{"formula": "Ag2SiO3", "sg": "Cmc21", "xc": "r²SCAN", "mass per unit volume [g cm⁻³]": 6.01, "formation energy ΔEcp relative to the most competing phases [meV per atom]": 43, "cohesive energy per atom [eV atom⁻¹]": 4.70, "measured": "Ag2SiO3 (orthorhombic, P212121): density = 6070 kg/m³"}
{"formula": "beta-CrAsO4", "xc": "r²SCAN", "mass per unit volume [g cm⁻³]": 4.72, "formation energy ΔEcp relative to the most competing phases [meV per atom]": 19, "cohesive energy per atom [eV atom⁻¹]": 4.73}
{"formula": "HfAsSe", "sg": "Immm, orthorhombic", "xc": "HSE", "mass per unit volume [g cm⁻³]": 9.18, "formation energy ΔEcp relative to the most competing phases [meV per atom]": 9}
{"formula": "PtZn2Ga", "sg": "F-43m, cubic", "xc": "r²SCAN", "mass per unit volume [g cm⁻³]": 11.37, "formation energy ΔEcp relative to the most competing phases [meV per atom]": 203, "cohesive energy per atom [eV atom⁻¹]": 3.13, "DOS(EF) [per eV per atom]": 0.23}
{"formula": "ScMo2O6", "sg": "P42/mnm, tetragonal", "case": "spin-restricted", "xc": "r²SCAN", "mass per unit volume [g cm⁻³]": 5.45, "cohesive energy per atom [eV atom⁻¹]": 6.09, "DOS(EF) [per eV per atom]": 0.281}
{"formula": "Co4InAs3", "sg": "Imm2, orthorhombic", "xc": "r2SCAN+rVV10", "mass per unit volume [g cm⁻³]": 8.62, "formation energy ΔEcp relative to the most competing phases [meV per atom]": 53, "cohesive energy per atom [eV atom⁻¹]": 4.11, "DOS(EF) [per eV per atom]": 0.31}
{"formula": "Mg2CdTe3", "sg": "Cc, monoclinic", "xc": "r2SCAN+rVV10", "mass per unit volume [g cm⁻³]": 4.45, "formation energy ΔEcp relative to the most competing phases [meV per atom]": 2, "cohesive energy per atom [eV atom⁻¹]": 2.92}
{"formula": "La2ZnO2", "sg": "I4/mmm, tetragonal", "xc": "r²SCAN", "mass per unit volume [g cm⁻³]": 5.69, "formation energy ΔEcp relative to the most competing phases [meV per atom]": 92, "cohesive energy per atom [eV atom⁻¹]": 5.49, "DOS(EF) [per eV per atom]": 0.50}
{"formula": "La4Ni3O8", "sg": "I4/mmm, tetragonal", "xc": "r2SCAN+U", "mass per unit volume [g cm⁻³]": 6.87, "formation energy ΔEcp relative to the most competing phases [meV per atom]": 122}
{"formula": "LiSmMo2O8", "sg": "P2/c, monoclinic", "xc": "r²SCAN", "mass per unit volume [g cm⁻³]": 5.32, "formation energy ΔEcp relative to the most competing phases [meV per atom]": 25}
{"formula": "Li3Mn2(P2O7)2", "sg": "P1", "xc": "r²SCAN", "mass per unit volume [g cm⁻³]": 2.96, "formation energy ΔEcp relative to the most competing phases [meV per atom]": 12, "cohesive energy per atom [eV atom⁻¹]": 5.21}
{"formula": "LaMgAl3", "sg": "I-4m2, tetragonal", "xc": "r²SCAN", "mass per unit volume [g cm⁻³]": 3.61, "formation energy ΔEcp relative to the most competing phases [meV per atom]": 24, "cohesive energy per atom [eV atom⁻¹]": 3.64, "DOS(EF) [per eV per atom]": 0.38}
{"formula": "Sc3Hf2N4", "sg": "C2/m, monoclinic", "xc": "r²SCAN", "mass per unit volume [g cm⁻³]": 7.90, "formation energy ΔEcp relative to the most competing phases [meV per atom]": 51, "cohesive energy per atom [eV atom⁻¹]": 6.79, "DOS(EF) [per eV per atom]": 0.29}
{"formula": "SrMnTeO6", "sg": "P312, trigonal", "xc": "r2SCAN+U", "mass per unit volume [g cm⁻³]": 5.01, "formation energy ΔEcp relative to the most competing phases [meV per atom]": -72}
{"formula": "Ni2Mn3O8", "sg": "Pmn21, orthorhombic", "xc": "r2SCAN+U", "mass per unit volume [g cm⁻³]": 5.25, "formation energy ΔEcp relative to the most competing phases [meV per atom]": 35}
{"formula": "BaAu2O4", "sg": "I41/a, tetragonal", "xc": "r²SCAN", "mass per unit volume [g cm⁻³]": 9.19, "formation energy ΔEcp relative to the most competing phases [meV per atom]": -227, "cohesive energy per atom [eV atom⁻¹]": 4.11}
{"formula": "Pr3GaGe3", "sg": "Imm2, orthorhombic", "xc": "r²SCAN", "mass per unit volume [g cm⁻³]": 6.87, "formation energy ΔEcp relative to the most competing phases [meV per atom]": 18, "DOS(EF) [per eV per atom]": 0.45}
{"formula": "Ni12Ga3Sn", "sg": "Im-3m, cubic", "xc": "r²SCAN", "mass per unit volume [g cm⁻³]": 9.34, "formation energy ΔEcp relative to the most competing phases [meV per atom]": 12, "cohesive energy per atom [eV atom⁻¹]": 4.46, "DOS(EF) [per eV per atom]": 0.63}
{"formula": "MgHgSe2", "sg": "Pmn21, orthorhombic", "xc": "r²SCAN", "mass per unit volume [g cm⁻³]": 5.73, "formation energy ΔEcp relative to the most competing phases [meV per atom]": 16, "cohesive energy per atom [eV atom⁻¹]": 2.66}
{"formula": "PbDy2Te4", "sg": "P2/m, monoclinic", "xc": "r²SCAN", "mass per unit volume [g cm⁻³]": 6.89, "formation energy ΔEcp relative to the most competing phases [meV per atom]": 30}
{"formula": "SbAsTeSe2", "sg": "R3m, rhombohedral", "xc": "r2SCAN+rVV10", "mass per unit volume [g cm⁻³]": 5.97, "formation energy ΔEcp relative to the most competing phases [meV per atom]": 6, "cohesive energy per atom [eV atom⁻¹]": 2.92}
{"formula": "Sc5ZrN4", "sg": "C2/m, monoclinic", "xc": "r²SCAN", "mass per unit volume [g cm⁻³]": 4.38, "formation energy ΔEcp relative to the most competing phases [meV per atom]": 69, "cohesive energy per atom [eV atom⁻¹]": 6.19, "DOS(EF) [per eV per atom]": 0.39}
{"formula": "YPd2Sn", "sg": "Pnma, orthorhombic", "xc": "r²SCAN", "mass per unit volume [g cm⁻³]": 8.50, "formation energy ΔEcp relative to the most competing phases [meV per atom]": 50, "cohesive energy per atom [eV atom⁻¹]": 4.75, "DOS(EF) [per eV per atom]": 0.29}
{"formula": "hexagonal WSi2", "sg": "P6222", "xc": "r²SCAN", "mass per unit volume [g cm⁻³]": 9.96, "formation energy ΔEcp relative to the most competing phases [meV per atom]": 72, "cohesive energy per atom [eV atom⁻¹]": 6.01, "measured": "density = 10.12 g/cm³ (CrSi2 type (C40), X-ray density)"}
{"formula": "NbVGeC", "sg": "P-3m1", "xc": "r²SCAN", "mass per unit volume [g cm⁻³]": 7.25, "formation energy ΔEcp relative to the most competing phases [meV per atom]": 41, "cohesive energy per atom [eV atom⁻¹]": 6.18, "DOS(EF) [per eV per atom]": 0.50}
{"formula": "NdP3O9", "sg": "C2221, orthorhombic", "xc": "r²SCAN", "mass per unit volume [g cm⁻³]": 3.61, "formation energy ΔEcp relative to the most competing phases [meV per atom]": -12}
{"formula": "inverse perovskite Sc3InC", "xc": "r²SCAN", "mass per unit volume [g cm⁻³]": 4.63, "formation energy ΔEcp relative to the most competing phases [meV per atom]": -176, "cohesive energy per atom [eV atom⁻¹]": 5.22, "DOS(EF) [per eV per atom]": 0.07}
{"formula": "Cd3SeS2", "sg": "Cmc21, orthorhombic", "xc": "r2SCAN+rVV10", "mass per unit volume [g cm⁻³]": 5.09, "formation energy ΔEcp relative to the most competing phases [meV per atom]": 2, "cohesive energy per atom [eV atom⁻¹]": 2.91}
{"formula": "CdBe4Te5", "sg": "I-4, tetragonal", "xc": "r2SCAN+rVV10", "mass per unit volume [g cm⁻³]": 5.34, "formation energy ΔEcp relative to the most competing phases [meV per atom]": 23, "cohesive energy per atom [eV atom⁻¹]": 3.39}
{"formula": "La2Pt4AlSi3", "sg": "P-4m2", "xc": "r²SCAN", "mass per unit volume [g cm⁻³]": 10.47, "formation energy ΔEcp relative to the most competing phases [meV per atom]": -6, "cohesive energy per atom [eV atom⁻¹]": 6.02, "DOS(EF) [per eV per atom]": 0.49}
{"formula": "Hf2ZnN", "sg": "Cmcm, orthorhombic", "xc": "r²SCAN", "mass per unit volume [g cm⁻³]": 12.13, "formation energy ΔEcp relative to the most competing phases [meV per atom]": 40, "cohesive energy per atom [eV atom⁻¹]": 5.89, "DOS(EF) [per eV per atom]": 0.39}
{"formula": "SrCuP", "sg": "P63/mmc", "xc": "r²SCAN", "mass per unit volume [g cm⁻³]": 4.88, "formation energy ΔEcp relative to the most competing phases [meV per atom]": -127, "cohesive energy per atom [eV atom⁻¹]": 3.99, "DOS(EF) [per eV per atom]": 0.05}